Calculated properties

Q: What does r2SCAN+SOC give for Pt<sub>5</sub>AlSi (space group P4/mmm)?
A: The computed bandgap is 0.00 eV.

Q: What does PBEsol give for rock-salt ZnO (space group Fm-3m) (-0.75% uniaxial strain along [001])?
A: The computed bandgap is 0.87 eV.
When unstrained ZnO (hexagonal, P63mc) is measured, the band gap is 3.3 eV.

Q: What does r2SCAN give for ZrPtGe (space group F-43m) ((001) biaxial strain, ε<sub>∥</sub> = -4.5%, ε<sub>⊥</sub> = 0)?
A: The computed bandgap is 1.43 eV.

Q: What does r2SCAN give for Mg<sub>3</sub>ZnTe<sub>4</sub> (space group P-43m) (ε<sub>biax</sub> = +3% in the (111) plane)?
A: The computed bandgap is 2.09 eV.

Task: estimate the TASK result for AcRhH<sub>6</sub> (space group R-3m) (ε<sub>biax</sub> = -2% in the (0001) plane).
Answer: computed bandgap 3.17 eV

Q: What does MN15-L give for Cd<sub>2</sub>HgSeTe<sub>2</sub> (space group Cm)?
A: The computed bandgap is 0.44 eV.

Q: What does LDA give for SrPbF<sub>4</sub> (space group R-3m)?
A: The computed bandgap is 4.32 eV.

Q: What does TPSSh give for Be<sub>2</sub>Sn<sub>2</sub>P<sub>3</sub>As (space group C2)?
A: The computed bandgap is 1.42 eV.

Q: What does DSH give for LiHF (space group C2/m)?
A: The computed bandgap is 13.73 eV.

Task: estimate the LDA result for ScTe (space group P6<sub>3</sub>/mmc) (under 3 GPa pressure).
Answer: computed bandgap 0.00 eV

Task: estimate the r2SCAN+D3(BJ)-ATM result for TeSeO<sub>6</sub> (space group R-3) (+2.4% axial strain in the [0001] direction).
Answer: computed bandgap 1.40 eV

Q: What does PBEsol give for Sn<sub>6</sub>PbSi<sub>3</sub> (space group R3m)?
A: The computed bandgap is 0.00 eV.

Q: What does optPBE-vdW give for cubic CaSiO3 perovskite (space group Pm-3m) (+1.5% biaxial strain in the (110) plane)?
A: The computed bandgap is 3.17 eV.

Q: What does DD-r2SCANH give for Ca<sub>3</sub>Tl<sub>3</sub>SeS<sub>2</sub>Cl<sub>3</sub> (space group Cm) (uniaxial ε_[100] = +2%, ε<sub>⊥</sub> = 0)?
A: The computed bandgap is 3.99 eV.

Q: What does HSE06 give for Pd<sub>2</sub>Cu<sub>3</sub>In (space group P-62m) (same cell size and shape as Au<sub>2</sub>Cu<sub>3</sub>In)?
A: The computed bandgap is 0.00 eV.

Q: What does HSE06 give for CrB-type VB (space group Cmcm) (ε<sub>biax</sub> = +1.2% in the (100) plane)?
A: The computed bandgap is 0.00 eV.
Measurements on unstrained VB (Cmcm) find a band gap of 0 eV (metallic, no gap).

Task: estimate the GW (G₀W₀@HSE06) result for MgZn3S3Te (space group P3m1).
Answer: computed bandgap 2.03 eV

Q: What does HSE06 give for KSrSb (space group F-43m)?
A: The computed bandgap is 1.93 eV.

Q: What does LDA give for Pb<sub>2</sub>Hg<sub>2</sub>S<sub>3</sub>Se (space group R-3m)?
A: The computed bandgap is 0.00 eV.

Q: What does HISS+SOC give for MgCd<sub>2</sub>ZnTe<sub>4</sub> (space group R3m)?
A: The computed bandgap is 1.79 eV.

Task: estimate the vdW-DF2 result for LuAuSi (space group P63mc).
Answer: computed bandgap 0.00 eV

Task: estimate the r2SCAN result for Au<sub>6</sub>SnSb (space group Fm-3m).
Answer: computed bandgap 0.00 eV

Task: estimate the evGW@r2SCAN result for NaAgF6 (space group R-3) (-1% uniaxial strain along [1-100]).
Answer: computed bandgap 6.76 eV

Q: What does evGW@r2SCAN give for BaSrAl<sub>2</sub>Ga<sub>2</sub>O<sub>8</sub> (space group P-3)?
A: The computed bandgap is 6.75 eV.